Computed values

| Crystal | Space group | Case | Method | Remark | Result |
|---|---|---|---|---|---|
| 4H-SiC | P63mc | nearest-neighbor Si_C–H_i pair, on the hexagonal site of C, net spin 0 μB at charge +1 and 1 μB at charge 0, in a metastable form at charge +1 | HISS + one-dimensional multiphonon theory with HSE06 coupling | one charge is never the lowest (negative U); one vibration describes it poorly; from an extrapolated curve; near or past the s-wave limit, so it only shows fast capture; such values missed their lab check badly, and real capture can be far faster | direct MPE electron capture cross section at 300 K (initial charge +1) 2.9e-13 cm² |
| AlN | - | Cl_N, net spin 0 μB at charge +2 and 1 μB at charge +1 | DD-r2SCAN + one-dimensional multiphonon theory with HSE06 coupling | from an extrapolated curve; near or past the s-wave limit, so it only shows fast capture; such values missed their lab check badly, and real capture can be far faster | direct MPE electron capture cross section at 300 K (initial charge +2) 3.6e-12 cm² |